## the reaction BH2OH* → BH2* + OH* on W(110)
rev-vdW-DF2 results
remark: not checked against measurements
reaction energy at infinite separation of the adsorbed species: -0.18 eV

## an interstitial O2 molecule in amorphous In-Ga oxide (In:Ga = 3:1), at a site beside a void where it rests at charge 0 as a triplet O2 molecule, with O bonded to no metal, and O bonded to In at 2.49 Å
HISS results
remark: a learned potential made the glass; not checked against measurements, and a related check on crystals missed; one site in one model
(0/-2) defect level below the bottom of the conduction band: 0.56 eV
(0/-1) defect level below the bottom of the conduction band: 0.78 eV
(-1/-2) defect level below the bottom of the conduction band: 0.33 eV

## reaction Mo(OH)* + H* → Mo* + H₂O* on Si-terminated Mo₃Si(110)
optB88-vdW//rev-vdW-DF2 results
remark: this method puts whole depositions too far uphill
reaction energy at infinite separation of the adsorbed species: 0.82 eV

## H_i defect in amorphous In-Ga-Zn oxide, cation ratio In:Ga:Zn = 1:3:6, simulation cell of 154 atoms, sample ID 6, Fermi level at the conduction band bottom, energies vs. ½H₂
HISS results
remark: a learned potential made the glass; not checked against measurements
E_f at the most stable site (q = +1): -0.42 eV
defect formation energy at the lowest-energy site (q = -1, only the hydride counted for q = -1): 0.11 eV
E_form at the most stable site (OH beside 2 trapped e⁻, q = -1): -0.41 eV